DFT results

Within DFT-HSE06, a tin-for-germanium substitution in cubic Sc4Ge3 (I-43d, #220) (doped with 8.33% tin) is found to have a density of states within about 0.4 eV of the Fermi level of 0.398 states/eV per atom. Within DFT-r2SCAN, triclinic Al11FeLa (P-1, #2) is found to have a density of states within about 0.4 eV of the Fermi level of 0.434 states/eV per atom. S substituting for F (site 1 of 2) in Cd4OF6 (P42/nmc) (1 in 24) was studied in HSE12s, where its calculated widest gap near the Fermi level equals 1.834 eV, its calculated gap between filled and empty levels equals 1.834 eV, its net spin moment of the cell equals 1 μB and its largest spin moment on one atom equals 0.628 μB. Within DFT-r2SCAN, RuNbO4 (I41md) is found to have a volume of 11.2 Å³/atom. Within DFT-HSE06, hexagonal CrBa3N3 (P63/m, #176) is found to have a density of states within about 0.4 eV of the Fermi level of 0.111 states/eV per atom. Within PBEsol+SOC, a (10-10)-oriented surface of hexagonal Ga3FeMg2 (P63/mmc, #194) (4.5 Å slab) is found to have a surface energy of 0.94 J/m2. Within HISS, a (11-20)-oriented surface of rhombohedral ZrHfCS (R3m, #160) (8.4 Å slab) is found to have a density of states within about 0.2 eV of the Fermi level of 0.246 states/eV per atom. Within DFT-HSE06, the (101) surface of NbCrN (P4/nmm) (8.3 Å film) is found to have a calculated band gap of 0.00 eV. Within DFT-HSE06, tetragonal InK2CsBr4 (I4/mmm, #139) is found to have a shear modulus (Hill average) of 6.40 GPa, a Young's modulus (Hill average) of 16.61 GPa, an elastic constant C11 of 29.88 GPa, an elastic constant C12 of 4.90 GPa, an elastic constant C13 of 5.52 GPa and an elastic constant C33 of 31.54 GPa. monoclinic As3PSe6 (Cm, #8) was studied in PET-OMat-S+D3(BJ) (machine-learned potential) (remark: doubtful: the cell and its end members may not have kept one structure), where its energy of mixing from P2Se3 and As2Se3 in the C2/m structure equals 6.434 meV/atom. Within DFT-PBEsol, a (100)-oriented surface of tetragonal SnHoMg (I4/mmm, #139) (4.4 Å slab) is found to have a spin polarisation near the Fermi level of -75.62 % and a largest spin moment on one atom of 3.422 μB. Within DFT-PBEsol, tetragonal AgYSe2 (P-421m, #113) (remark: doubtful) is found to have a mean electronic relative permittivity of 9.600 and a long-wavelength refractive index (mean over directions) of 3.098. A calcium-for-titanium substitution in rutile TiO2 (P42/mnm, #136) (substituted fraction x = 1/16) was studied in DFT-r2SCAN (remark: doubtful: the moment doesn't fit the electron count, so bands are partly filled on this k-mesh), where its net spin moment of the cell equals 0.889 μB and its largest spin moment on one atom equals 0.088 μB. Within B1WC, Ag2CdSnS2Se2 (C2) is found to have a calculated widest gap near the Fermi level of 0.950 eV and a calculated gap between filled and empty levels of 0.950 eV. Within HSE12s, a (100) film of Pd8MnV2 (film thickness ~13 Å, plane indexed on the ordered lattice, Au replacing the outermost Pd atoms) is found to have a calculated band gap of 0.00 eV. Within DFT-r2SCAN, monoclinic Zn2HgTe3 (Cc, #9) is found to have a lattice constant a of 7.658 Å, a lattice constant b of 13.30 Å, a lattice constant c of 7.652 Å and a β of the conventional cell of 109.3 °.